First-principles data

compound & symmetry & system & theory & remark & ΔE relative to the Cm ordered structure (50% unlike pairs) [meV per atom] \\
\hline
GaAl$_2$N$_3$ & Cm & 39% unlike-species pairs, Cm ordering & PBE & - & 1.477 \\
W4S3Se5 & Cm & Cm order with 55% unlike pairs & PET-OMat-S (machine-learned potential) & doubtful: it includes the strain energy of another functional's geometry & -1.875 \\
MgZn2O3 & Cm & Cm order with 44% unlike pairs & MACE-MPA-0+D3(BJ) (machine-learned potential) & - & 0.545 \\
InAl$_2$Sb$_3$ & Cm & 44% unlike-species pairs, Cm ordering & revPBE & doubtful: it includes the strain energy of another functional's geometry & 4.871 \\